First-principles data

vacuum-separated ZrO2 (110) slab containing 6 cation planes and constructed from the tetragonal structure (space group P42/nmc), indexed with a = 3.6 Å, b = 3.6 Å, c = 5.2 Å, 1 × (3 O → 2 N) per face per 26 Å² cell
functional: r²SCAN+rVV10
remark: not checked against measurements; it may have no barrier to the lower form; only metastable
mean cation q_Bader (cation layer 1 from the surface, two-face average): 2.47 e
mean cation q_Bader (cation layer 2 from the surface, two-face average): 2.59 e
mean cation q_Bader (cation layer 3 from the surface, two-face average): 2.68 e

SiHCl3* → SiHCl2* + Cl* step on CsCl-type RuSi(110) with Ru/Si termination and a PF3 precoverage of 3.1 nm⁻², 0.97 nm² surface supercell
functional: RPBE//rev-vdW-DF2
remark: not checked against measurements
surface reaction energy ΔE, each adsorbate in its own cell: 0.31 eV